thermal ALD process for RhAl with Rh(CH$_2$CHCH$_2$)(CO)$_2$ as the first precursor and AlH(CH$_3$)$_2$ as the second reactant on Al- and Rh-co-terminated RhAl(110), doses: 10 Pa for 2 s then 100 Pa for 10 s, with 5 s purges by a mean-field microkinetic model on RPBE//rev-vdW-DF2 (worse than guessing on published processes) (remark: this model missed its lab check; the model has no sink for the precursor's carbon, so any that stays limits growth; no growth of RhAl, with solid C favoured; that may be false, as this functional puts deposition too far uphill) => net Al growth per cycle (100 °C) 0.00 atoms/nm², net Rh growth per cycle (100 °C) 0.00 atoms/nm², net Al growth per cycle (200 °C) 0.00 atoms/nm², net Rh growth per cycle (200 °C) 0.00 atoms/nm²
thermal ALD of RuAl on Al-terminated RuAl(100) from Ru(tmm)(CO)3, then AlH(CH3)2, doses: 10 Pa for 2 s then 100 Pa for 10 s, with 5 s purges, tmm: trimethylenemethane by a mean-field microkinetic model on RPBE//rev-vdW-DF2 (worse than guessing on published processes) (remark: this model missed its lab check; growth from the precursor alone may be false; the model has no sink for the precursor's carbon, so any that stays limits growth; no growth of RuAl, with solid C favoured; that may be false, as this functional puts deposition too far uphill) => net Al growth per cycle (100 °C) 0.00 atoms/nm², net Ru growth per cycle (100 °C) 0.00 atoms/nm²